Simulation summary

Calculations on HfI4 adsorbed on bare TiN(100) (coverage 0.86 per nm², intact) with r2SCAN+rVV10 yield a shortest I_ads–Ti_surf bond distance of 2.98 Å, a shortest Hf_ads–N_surf bond distance of 2.05 Å and a largest-magnitude change in Hf-I bond length on adsorption (signed) of 0.170 Å.